DFT results

compound  system  method  remark  nuclear quadrupole coupling constant C_Q of ⁷¹Ga [MHz]  quadrupolar asymmetry parameter η_Q
amorphous InGaZnO4 of low density (5.24 g/cm³)  Ga atom (bonded to 3 O and 1 H; to 4 O without the defect; 1.78 Å from the defect) at an O vacancy holding one H (charge +1; as H on metal; the missing O was bonded to 2 Ga and 2 Zn; nearest metals Ga at 1.8 Å, Ga at 1.9 Å, Zn at 2.6 Å, Zn at 3.3 Å and Zn at 3.6 Å)  r2SCAN  such values missed their lab check; a learned potential made the glass  28.5  0.67